First-principles data

## low-cristobalite SiO2(101) (single-silanol coverage: 4.9 nm⁻²), band of the skeletal bend at N bonded to two C and Sn (mixed with the Sn-N stretch of N bonded to two C and Sn; skeletal bend at Sn bonded to three N and O; one mode per cell) at the reacting site after the step O-SiMe3* + Sn(NMe2)4 → O-Sn(NMe2)3* + SiMe3(NMe2) (earlier: SiMe3(NMe2) binds at O-H and loses NMe2 as HNMe2), 1.6 nm² cell
rev-vdW-DF2 results
remark: not checked against measurements; the product may have lower forms
IR intensity per cell with the field normal to the surface: 0.1 km/mol